Calculated properties

With RPA@r2SCAN, we obtain for V₄WC₄ (vanadium tungsten carbide) in I4/m a formation enthalpy of -0.44 eV atom⁻¹.
Calculations on Ti3ZrC4 in P-6m2 with rVV10 yield a formation enthalpy of -0.69 eV atom⁻¹.
Calculations on In₂Au₄PBi in I4/mmm with HSE06 (remark: doubtful: it relaxed to a cell whose proportions differ from the given one's by over 8%) yield a formation enthalpy of 0.08 eV atom⁻¹.
With GGA-PBEsol, we obtain for Sc₃GaO₆ (scandium gallium oxide) in R3̄ a formation enthalpy of -3.21 eV atom⁻¹.
Calculations on CsBeAs (cesium beryllium arsenide) in P6̄m2 with MS2 yield a formation enthalpy of -0.41 eV atom⁻¹.
With GGA-PBEsol, we obtain for Hf₃Ta₂NbC₆ (hafnium tantalum niobium carbide) in P3̄m1 a formation enthalpy of -0.87 eV atom⁻¹.
With r²SCAN, we obtain for In₃WTe₂ (indium tungsten telluride) in I4/mmm a formation enthalpy of 0.42 eV atom⁻¹.
With r2SCAN+D4, we obtain for Al₃P₂N in P4̄m2 a formation enthalpy of -0.84 eV atom⁻¹.
With r²SCAN, we obtain for PrGaSe2 in Pm a formation enthalpy of -1.62 eV atom⁻¹.
Calculations on Mg2LaYNi4Ga4 in C2/m with LDA (remark: doubtful: it includes the strain energy of another functional's geometry) yield a formation enthalpy of -0.50 eV atom⁻¹.
Calculations on CoPt5 in P4/mmm with HSE06 yield a formation enthalpy of -0.23 eV atom⁻¹.
With optPBE-vdW, we obtain for KRb₃Sr₄BiAs₃ in I4mm a formation enthalpy of -0.82 eV atom⁻¹.
Calculations on K₂Mg₂SbBi in P4mm with r2SCAN+rVV10 (remark: doubtful: it includes the strain energy of another functional's geometry) yield a formation enthalpy of -0.67 eV atom⁻¹.
Calculations on YTa₂Ge₂ (yttrium tantalum germanide) in I4/mmm with r²SCAN yield a formation enthalpy of -0.60 eV atom⁻¹.
Calculations on BeZn3Hg2S5Se in Cm with PET-MAD-S 1.6 (machine-learned potential) yield a formation enthalpy of -0.72 eV atom⁻¹.
Calculations on LuHfNO2 in I212121 with r²SCAN yield a formation enthalpy of -3.12 eV atom⁻¹.
With MS2, we obtain for TiNb₂Si₂ (titanium niobium silicide) in P4/mbm a formation enthalpy of -0.72 eV atom⁻¹.
Calculations on Lu₂FeZnO₆ (lutetium iron zinc oxide) in R3̄ with GGA-PBEsol yield a formation enthalpy of -2.40 eV atom⁻¹.
Calculations on the Pd-Ag-Zn compound Pd₂AgZn in P4/mmm with BLYP yield a formation enthalpy of -0.38 eV atom⁻¹.
Calculations on Zr₃Se₂ (zirconium selenide) in I4/mmm with BEEF-vdW yield a formation enthalpy of -1.04 eV atom⁻¹.
Calculations on CaOBr in C2/m with GGA-PBEsol yield a formation enthalpy of -2.10 eV atom⁻¹.
With r2SCAN+SOC, we obtain for Sn2SiGe2 in R3m a formation enthalpy of 0.08 eV atom⁻¹.
With rev-vdW-DF2, we obtain for Bi₂ScO₄F in C2/m (remark: doubtful: it includes the strain energy of another functional's geometry) a formation enthalpy of -2.30 eV atom⁻¹.
Calculations on Ag₂MnSiS₃Se in Cm with LAK (remark: doubtful: it includes the strain energy of another functional's geometry) yield a formation enthalpy of -0.68 eV atom⁻¹.